- rearranged form of amorphous SiO2 with F, one impact of a neutral 35 eV Ar atom, incident along the normal, aimed at a point 0.1 Å from the highest atom, which is F, on a line that passes 0.10 Å from F 0.8 Å above the top and 1.02 Å from Si 0.4 Å below the top, slab at 0 K, at the moment of the greatest force on the projectile: r2SCAN molecular dynamics (remark: one trajectory, not a mean; a learned potential made the glass) total force on the impinging particle 41.9 eV/Å, r_NN(projectile–F) 1.44 Å